DFT results

compound; symmetry; system; theory; remark; surface energy [J/m2]
Hf2In3Mg; P4/mmm; (110) face, 8.8 Å slab; LDA; doubtful: it includes the strain energy of another functional's geometry; 1.29
α-CV2; -; (001) face, 7.5 Å slab; HSE06; doubtful: it includes the strain energy of another functional's geometry; 3.42
Ga5As3Sb2; I-4m2; (100) surface, 8.3 Å film; PBEsol; -; 0.60
WCo3Al2; P4/mmm; (101) surface, 10.5 Å film; PBEsol; -; 3.11
AuMg2Rh; Fm-3m; (110) face, 6.7 Å slab; MS1; doubtful: it includes the strain energy of another functional's geometry; 1.32
Co5Cu; P-6m2; (11-20) face, 7.4 Å slab; MEAM (force field); -; 2.02
CGe3Si6; R3m; (11-20) face, 3.7 Å slab; PBEsol; -; 0.79
As2Mo; Cmc21; (110) face, 9.3 Å slab; WC; doubtful: it includes the strain energy of another functional's geometry; 1.68
IrSiTe; P21/c; (001) face, 5.8 Å slab; LAK; doubtful: it includes the strain energy of another functional's geometry; 0.90
Cl2IRbSn; P-1; (110) face, 13.8 Å slab; PBEsol; -; 0.09
La5NiTe2; Pbam; (100) face, 4.0 Å slab; HSE06; doubtful: it includes the strain energy of another functional's geometry; 0.64
Fe2NbTi3; P4/mmm; (110) face, 4.1 Å slab; r2SCAN; -; 2.32
Au2NiSn4; C2/m; (001) face, 11.5 Å slab; r2SCAN+rVV10; -; 1.12
CaGa3Rh; I4mm; (100) face, 6.3 Å slab; PBEsol; -; 1.09
ZrPdAg; P63/mmc; (10-10) surface, 12.3 Å film; SCAN+rVV10; doubtful: it includes the strain energy of another functional's geometry; 2.08
Cu2Zn3; Fdd2; (100) face, 4.3 Å slab; optB88-vdW; -; 1.29
AuBi2Sn; Pmmn; (100) face, 3.9 Å slab; r2SCAN; -; 0.37
Cu2Ge3O8; C2/m; (110) face, 9.7 Å slab; SevenNet-l3i5 (machine-learned potential); not the ground state; 0.79
Co2Ni6Pd; C2/m; (001) face, 7.1 Å slab; PBEsol; -; 2.92
WTiO4; I41md; (110) surface, 9.5 Å film; PBEsol; -; 1.02
La2Y3; R-3m; (11-20) face, 5.4 Å slab; HSE12; doubtful: it includes the strain energy of another functional's geometry; 0.98
BiS3Sc; P21/m; (100) face, 18.3 Å slab; optB86b-vdW; doubtful: it includes the strain energy of another functional's geometry; 0.68
BiInTe2; R3m; (11-20) face, 13.1 Å slab; PBEsol; -; 0.33
CuHfNS; R-3m; (11-20) surface, 9.0 Å film; PBEsol; -; 1.21